In2GaTe3 (space group Immm) by PBE -> min. optical phonon freq. at Γ (imag. as negative) 32.75 cm⁻¹
K2MnV2O7 (space group P-421m), Zr substituting for V, 1 in 4 by LAK -> net μ_spin per cell 9 Bohr magnetons, maximum site-projected spin moment 4.261 Bohr magnetons
Na4SiGeS6 (space group Cm) by SevenNet-l3i5 (machine-learned potential) -> formation energy per atom -0.9 eV atom⁻¹
ZrVN2 (space group R-3m), (10-10) surface, 5.4 Å thick by LDA -> density of electronic states g(E) within roughly 0.2 eV on either side of the Fermi level 0.485 states/eV per atom
rocksalt silver chloride (space group Fm-3m), (110) surface, 11.9 Å thick by RPBE -> E_vac − E_CBM 4.4 eV; vs measured: AgCl (Fm-3m): electron affinity = 3 eV
CuPt-ordered Ga0.5Al0.5As, (11-20) surface, 10.1 Å thick by PBE+D3(BJ) -> E_vac − E_CBM 4.2 eV
ordered WGe0.25Si1.75 (space group Amm2), point defect Zn_Si (site 1 of 5), 1 out of 21 by PBEsol -> substitution energy E_sub 0.9 eV
ordered Cd0.5Zn0.5Cl2 (space group P2/m), ultrathin sheet, 3 monolayers by PBE -> E_vac − E_CBM 4.0 eV
GaAl3N3P (space group P3m1), point defect In_Al (next to 1 N), 1 out of 12 by PBE -> a 3.321 Å, length of lattice vector c 11.12 Å, average distance from the impurity site to its closest neighbour 2.172 Å, change in average atomic volume 1.745 %
Pd2GeSi (space group Pmc21) by MACE-MPA-0 (machine-learned potential) -> formation energy per atom -0.5 eV atom⁻¹
Sn2GeSe6 (space group C2/m) by PBE+D3(BJ) -> average volume per atom 24 A^3/atom
MnFeTe2 (space group P-3m1), (10-10) surface, 14.1 Å thick by AM05 -> workfunction 4.5 eV
silicon, (110) surface, H-capped slab of thickness 11.6 Å by PBEsol -> IP 4.7 eV
SnGe3Se2Te2 (space group Pm), neutral point defect Li_i, 32-atom simulation cell by rVV10 -> maximum host-atom displacement Δr_max 0.666 Å
PtNiSi2 (space group Pmc21), (010) surface, 11.6 Å thick by PBE -> density of electronic states g(E) within roughly 0.2 eV on either side of the Fermi level 0.490 states/eV per atom
Cu2InGaSe4 (space group I-42m) by PBEsol (remark: doubtful) -> VRH shear modulus G 25.02 GPa, Young's modulus (Voigt–Reuss–Hill average) 66.79 GPa, Poisson's ratio (Voigt–Reuss–Hill average) 0.335, longitudinal wave velocity of the polycrystalline aggregate 4.190 km s⁻¹, v_t (polycrystal) 2.090 km s⁻¹, Debye temperature from elastic constants 246.4 K